Relaxed structures from a DFT study of CH3CH(CH3)NC(CH3)NC(CH3)CH3 adsorbed on Al-terminated NiAl(100)

They can include metastable forms and reference structures, such as a clean host or a free molecule. Learned potentials proposed many of the starting structures, and made any amorphous part.

A slab (Al72C8H16N2Ni54), relaxed in rev-vdW-DF2 with the first 72 atoms held:
152
Lattice="12.2214 0 0 0 12.2214 0 0 0 27.5" pbc="T T F"
Al 2.037 0 6
Al 6.111 0 6
Al 10.184 0 6
Al 0 2.037 6
Al 4.074 2.037 6
Al 8.148 2.037 6
Al 2.037 4.074 6
Al 6.111 4.074 6
Al 10.184 4.074 6
Al 0 6.111 6
Al 4.074 6.111 6
Al 8.148 6.111 6
Al 2.037 8.148 6
Al 6.111 8.148 6
Al 10.184 8.148 6
Al 0 10.184 6
Al 4.074 10.184 6
Al 8.148 10.184 6
Ni 0 0 7.44
Ni 4.074 0 7.44
Ni 8.148 0 7.44
Ni 2.037 2.037 7.44
Ni 6.111 2.037 7.44
Ni 10.184 2.037 7.44
Ni 0 4.074 7.44
Ni 4.074 4.074 7.44
Ni 8.148 4.074 7.44
Ni 2.037 6.111 7.44
Ni 6.111 6.111 7.44
Ni 10.184 6.111 7.44
Ni 0 8.148 7.44
Ni 4.074 8.148 7.44
Ni 8.148 8.148 7.44
Ni 2.037 10.184 7.44
Ni 6.111 10.184 7.44
Ni 10.184 10.184 7.44
Al 2.037 0 8.881
Al 6.111 0 8.881
Al 10.184 0 8.881
Al 0 2.037 8.881
Al 4.074 2.037 8.881
Al 8.148 2.037 8.881
Al 2.037 4.074 8.881
Al 6.111 4.074 8.881
Al 10.184 4.074 8.881
Al 0 6.111 8.881
Al 4.074 6.111 8.881
Al 8.148 6.111 8.881
Al 2.037 8.148 8.881
Al 6.111 8.148 8.881
Al 10.184 8.148 8.881
Al 0 10.184 8.881
Al 4.074 10.184 8.881
Al 8.148 10.184 8.881
Ni 0 0 10.321
Ni 4.074 0 10.321
Ni 8.148 0 10.321
Ni 2.037 2.037 10.321
Ni 6.111 2.037 10.321
Ni 10.184 2.037 10.321
Ni 0 4.074 10.321
Ni 4.074 4.074 10.321
Ni 8.148 4.074 10.321
Ni 2.037 6.111 10.321
Ni 6.111 6.111 10.321
Ni 10.184 6.111 10.321
Ni 0 8.148 10.321
Ni 4.074 8.148 10.321
Ni 8.148 8.148 10.321
Ni 2.037 10.184 10.321
Ni 6.111 10.184 10.321
Ni 10.184 10.184 10.321
Al 6.12 0.002 11.786
Al 10.178 0.008 11.791
Al 4.088 2.038 11.758
Al 8.161 2.027 11.778
Al 12.214 2.015 11.78
Al 2.052 4.076 11.759
Al 6.102 4.074 11.76
Al 10.196 4.068 11.787
Al 0.001 6.12 11.768
Al 4.09 6.103 11.757
Al 8.16 6.132 11.775
Al 6.129 8.147 11.778
Al 10.18 8.145 11.796
Al 2.024 8.159 11.781
Al 4.04 10.187 11.777
Al 8.128 10.189 11.779
Al 12.216 10.184 11.785
Al 2.019 12.208 11.788
Ni 8.137 4.097 13.133
Ni 2.088 2.051 13.159
Ni 6.091 2.056 13.225
Ni 0.02 4.054 13.206
Ni 2.103 6.092 13.197
Ni 6.109 6.095 13.227
Ni 4.086 8.125 13.212
Ni 6.036 10.18 13.222
Ni 10.16 10.19 13.227
Ni 4.056 0.01 13.254
Ni 8.19 0.045 13.342
Ni 4.101 4.073 13.285
Ni 10.195 6.131 13.324
Ni 8.186 8.128 13.337
Ni 12.18 8.185 13.301
Ni 1.977 10.203 13.34
Ni 12.169 12.171 13.315
Ni 10.213 1.988 13.373
Al 0.073 6.08 14.537
Al 6.1 0.004 14.618
Al 2.016 0.053 14.642
Al 0.095 2.047 14.596
Al 4.071 2.032 14.64
Al 8.108 2.127 14.596
Al 2.052 4.063 14.625
Al 6.149 4.078 14.648
Al 10.181 4.079 14.622
Al 4.09 6.12 14.64
Al 8.127 6.053 14.637
Al 2.048 8.112 14.586
Al 6.104 8.14 14.621
Al 4.041 10.171 14.629
Al 8.082 10.194 14.553
Al 12.165 10.169 14.721
Al 10.194 8.14 14.764
Al 10.185 12.186 14.765
N 11.336 10.013 16.446
H 9.995 1.922 16.697
C 10.697 8.665 16.726
N 10.508 12.164 16.703
H 0.406 7.652 16.939
H 8.726 9.564 17.139
C 10.984 11.05 17.253
H 11.217 6.665 17.408
C 11.637 7.686 17.423
H 8.828 7.82 17.434
C 10.174 1.166 17.483
C 9.388 8.765 17.524
H 8.058 0.658 17.557
H 0.049 1.673 17.823
C 8.845 1.027 18.232
C 11.302 1.746 18.342
H 11.098 2.814 18.512
H 11.808 7.947 18.485
H 8.534 2.015 18.605
H 9.534 8.945 18.605
C 11.22 10.906 18.733
H 11.408 9.86 18.985
H 12.139 11.46 18.979
H 8.905 0.347 19.093
H 11.391 1.267 19.326
H 10.408 11.296 19.358

A slab (Al72C8H16N2Ni54), relaxed in rev-vdW-DF2 with the first 72 atoms held:
152
Lattice="12.2214 0 0 0 12.2214 0 0 0 27.5" pbc="T T F"
Al 2.037 0 6
Al 6.111 0 6
Al 10.184 0 6
Al 0 2.037 6
Al 4.074 2.037 6
Al 8.148 2.037 6
Al 2.037 4.074 6
Al 6.111 4.074 6
Al 10.184 4.074 6
Al 0 6.111 6
Al 4.074 6.111 6
Al 8.148 6.111 6
Al 2.037 8.148 6
Al 6.111 8.148 6
Al 10.184 8.148 6
Al 0 10.184 6
Al 4.074 10.184 6
Al 8.148 10.184 6
Ni 0 0 7.44
Ni 4.074 0 7.44
Ni 8.148 0 7.44
Ni 2.037 2.037 7.44
Ni 6.111 2.037 7.44
Ni 10.184 2.037 7.44
Ni 0 4.074 7.44
Ni 4.074 4.074 7.44
Ni 8.148 4.074 7.44
Ni 2.037 6.111 7.44
Ni 6.111 6.111 7.44
Ni 10.184 6.111 7.44
Ni 0 8.148 7.44
Ni 4.074 8.148 7.44
Ni 8.148 8.148 7.44
Ni 2.037 10.184 7.44
Ni 6.111 10.184 7.44
Ni 10.184 10.184 7.44
Al 2.037 0 8.881
Al 6.111 0 8.881
Al 10.184 0 8.881
Al 0 2.037 8.881
Al 4.074 2.037 8.881
Al 8.148 2.037 8.881
Al 2.037 4.074 8.881
Al 6.111 4.074 8.881
Al 10.184 4.074 8.881
Al 0 6.111 8.881
Al 4.074 6.111 8.881
Al 8.148 6.111 8.881
Al 2.037 8.148 8.881
Al 6.111 8.148 8.881
Al 10.184 8.148 8.881
Al 0 10.184 8.881
Al 4.074 10.184 8.881
Al 8.148 10.184 8.881
Ni 0 0 10.321
Ni 4.074 0 10.321
Ni 8.148 0 10.321
Ni 2.037 2.037 10.321
Ni 6.111 2.037 10.321
Ni 10.184 2.037 10.321
Ni 0 4.074 10.321
Ni 4.074 4.074 10.321
Ni 8.148 4.074 10.321
Ni 2.037 6.111 10.321
Ni 6.111 6.111 10.321
Ni 10.184 6.111 10.321
Ni 0 8.148 10.321
Ni 4.074 8.148 10.321
Ni 8.148 8.148 10.321
Ni 2.037 10.184 10.321
Ni 6.111 10.184 10.321
Ni 10.184 10.184 10.321
Al 6.106 0 11.784
Al 0.018 2.038 11.778
Al 4.069 2.039 11.796
Al 8.135 2.026 11.781
Al 2.049 4.052 11.775
Al 6.112 4.064 11.768
Al 10.2 4.081 11.757
Al 4.085 6.117 11.788
Al 8.162 6.109 11.759
Al 12.213 6.111 11.76
Al 10.2 8.147 11.758
Al 2.051 8.157 11.779
Al 6.104 8.169 11.78
Al 0.01 10.183 11.786
Al 4.068 10.177 11.791
Al 8.131 10.197 11.787
Al 2.018 12.217 11.779
Al 10.151 12.219 11.777
Ni 2.026 6.088 13.133
Ni 12.147 0.005 13.223
Ni 10.197 2.059 13.213
Ni 8.214 4.093 13.197
Ni 12.219 4.089 13.226
Ni 6.13 6.13 13.207
Ni 8.2 8.134 13.159
Ni 12.203 8.129 13.226
Ni 4.05 12.215 13.228
Ni 6.07 1.999 13.3
Ni 2.076 2.055 13.338
Ni 4.084 4.053 13.325
Ni 10.211 6.111 13.283
Ni 2.081 10.139 13.342
Ni 6.059 10.235 13.315
Ni 10.168 10.174 13.254
Ni 8.089 12.203 13.338
Ni 4.102 8.197 13.373
Al 6.184 4.104 14.537
Al 10.152 0.014 14.629
Al 12.214 2.045 14.622
Al 8.159 2.072 14.586
Al 2.016 4.131 14.637
Al 10.201 4.065 14.64
Al 0.038 6.107 14.648
Al 4.069 6.105 14.621
Al 8.163 6.122 14.625
Al 1.998 8.058 14.598
Al 6.208 8.137 14.594
Al 10.183 8.152 14.64
Al 8.129 10.132 14.641
Al 12.211 10.18 14.619
Al 1.973 12.211 14.554
Al 6.057 0.016 14.719
Al 4.085 2.044 14.765
Al 4.076 10.219 14.767
N 5.232 0.172 16.446
C 4.591 1.518 16.727
H 3.903 8.26 16.699
N 4.407 10.241 16.705
H 6.519 2.537 16.939
H 2.622 0.615 17.139
C 4.884 11.355 17.253
H 2.721 2.359 17.436
C 5.528 2.5 17.422
H 5.105 3.52 17.407
C 3.282 1.414 17.525
C 4.083 9.016 17.485
H 1.966 9.52 17.571
H 6.181 8.505 17.807
C 2.757 9.148 18.241
C 5.218 8.44 18.337
H 5.699 2.239 18.485
H 5.012 7.373 18.518
H 3.428 1.233 18.605
H 2.45 8.158 18.611
C 5.126 11.499 18.733
H 5.292 0.326 18.988
H 6.06 10.966 18.968
H 2.821 9.825 19.104
H 5.319 8.926 19.316
H 4.329 11.088 19.363

A slab (Al72C8H16N2Ni54), relaxed in rev-vdW-DF2 with the first 72 atoms held:
152
Lattice="12.2214 0 0 0 12.2214 0 0 0 27.5" pbc="T T F"
Al 2.037 0 6
Al 6.111 0 6
Al 10.184 0 6
Al 0 2.037 6
Al 4.074 2.037 6
Al 8.148 2.037 6
Al 2.037 4.074 6
Al 6.111 4.074 6
Al 10.184 4.074 6
Al 0 6.111 6
Al 4.074 6.111 6
Al 8.148 6.111 6
Al 2.037 8.148 6
Al 6.111 8.148 6
Al 10.184 8.148 6
Al 0 10.184 6
Al 4.074 10.184 6
Al 8.148 10.184 6
Ni 0 0 7.44
Ni 4.074 0 7.44
Ni 8.148 0 7.44
Ni 2.037 2.037 7.44
Ni 6.111 2.037 7.44
Ni 10.184 2.037 7.44
Ni 0 4.074 7.44
Ni 4.074 4.074 7.44
Ni 8.148 4.074 7.44
Ni 2.037 6.111 7.44
Ni 6.111 6.111 7.44
Ni 10.184 6.111 7.44
Ni 0 8.148 7.44
Ni 4.074 8.148 7.44
Ni 8.148 8.148 7.44
Ni 2.037 10.184 7.44
Ni 6.111 10.184 7.44
Ni 10.184 10.184 7.44
Al 2.037 0 8.881
Al 6.111 0 8.881
Al 10.184 0 8.881
Al 0 2.037 8.881
Al 4.074 2.037 8.881
Al 8.148 2.037 8.881
Al 2.037 4.074 8.881
Al 6.111 4.074 8.881
Al 10.184 4.074 8.881
Al 0 6.111 8.881
Al 4.074 6.111 8.881
Al 8.148 6.111 8.881
Al 2.037 8.148 8.881
Al 6.111 8.148 8.881
Al 10.184 8.148 8.881
Al 0 10.184 8.881
Al 4.074 10.184 8.881
Al 8.148 10.184 8.881
Ni 0 0 10.321
Ni 4.074 0 10.321
Ni 8.148 0 10.321
Ni 2.037 2.037 10.321
Ni 6.111 2.037 10.321
Ni 10.184 2.037 10.321
Ni 0 4.074 10.321
Ni 4.074 4.074 10.321
Ni 8.148 4.074 10.321
Ni 2.037 6.111 10.321
Ni 6.111 6.111 10.321
Ni 10.184 6.111 10.321
Ni 0 8.148 10.321
Ni 4.074 8.148 10.321
Ni 8.148 8.148 10.321
Ni 2.037 10.184 10.321
Ni 6.111 10.184 10.321
Ni 10.184 10.184 10.321
Al 8.14 10.18 11.74
Al 1.992 -0.001 11.788
Al 6.095 0.012 11.764
Al 10.188 0.005 11.786
Al 8.152 2.035 11.787
Al 12.186 2.002 11.801
Al 4.053 2.063 11.75
Al 10.185 4.029 11.788
Al 2.046 4.082 11.764
Al 6.114 4.121 11.786
Al 0.029 6.09 11.751
Al 4.107 6.143 11.802
Al 8.153 6.099 11.775
Al 2.084 8.148 11.787
Al 6.106 8.144 11.795
Al 10.196 8.133 11.764
Al 4.061 10.188 11.776
Al 12.216 10.187 11.786
Ni 4.016 0.081 13.226
Ni 2.013 2.058 13.203
Ni 6.046 2.095 13.187
Ni 0.024 4.048 13.205
Ni 4.071 4.119 13.242
Ni 8.151 4.052 13.248
Ni 2.087 6.105 13.248
Ni 10.269 6.057 13.22
Ni 0.056 8.082 13.187
Ni 8.15 8.143 13.217
Ni 2.007 10.186 13.243
Ni 6.098 10.185 13.223
Ni 10.159 10.186 13.22
Ni 8.148 12.204 13.221
Ni 10.151 1.921 13.428
Ni 6.144 6.204 13.393
Ni 4.17 8.173 13.399
Ni 12.104 12.183 13.421
Al 8.12 10.171 14.525
Al 1.99 0.014 14.633
Al 6.086 0.042 14.559
Al 8.038 2.018 14.629
Al 0.023 2.056 14.648
Al 4.039 2.084 14.622
Al 10.203 4.034 14.631
Al 2.037 4.071 14.646
Al 6.116 4.1 14.64
Al 0.048 6.076 14.622
Al 8.248 6.1 14.57
Al 10.222 8.126 14.563
Al 2.062 8.152 14.639
Al 12.197 10.073 14.63
Al 4.055 10.279 14.568
Al 4.089 6.119 14.681
Al 6.225 8.252 14.838
Al 10.046 12.085 14.796
N 8.024 10.038 16.394
C 6.976 8.995 16.746
N 9.684 11.655 16.684
H 11.182 0.831 16.79
H 5.4 10.499 16.983
H 8.463 7.415 17.053
C 8.825 10.747 17.207
C 10.568 0.285 17.539
C 7.544 7.805 17.526
C 5.787 9.602 17.497
H 9.162 1.94 17.6
H 6.808 6.985 17.55
H 4.966 8.869 17.559
H 12.044 10.929 17.799
C 9.823 1.392 18.29
C 11.604 11.754 18.381
H 6.02 9.905 18.534
H 0.195 0.226 18.645
H 7.792 8.043 18.575
H 10.553 2.108 18.699
C 8.807 10.473 18.689
H 9.528 9.671 18.913
H 7.821 10.135 19.01
H 9.209 1.026 19.125
H 9.081 11.347 19.279
H 11.201 11.344 19.315
